ZrF4·3H2O (P-1) by BSE on r2SCAN -> F K-edge linear dichroism 1.80 Mb, BSE core-exciton binding energy of the first F K-edge peak 3.8 eV
xenon difluoride (XeF2) (I4/mmm) by BSE on r2SCAN -> F K-edge linear dichroism 7.89 Mb, BSE core-exciton binding energy of the first F K-edge peak 4.6 eV
cubic SrF2 (Fm-3m) by BSE on r2SCAN -> F K-edge linear dichroism 0.00 Mb, BSE core-exciton binding energy of the first F K-edge peak 1.5 eV
nitrogen trifluoride (NF3) (R3c) by BSE on r2SCAN -> F K-edge linear dichroism 3.00 Mb, BSE core-exciton binding energy of the first F K-edge peak 8.7 eV
GaSO3Cl2F (P1) by BSE on r2SCAN -> F K-edge linear dichroism 9.94 Mb, BSE core-exciton binding energy of the first F K-edge peak 4.1 eV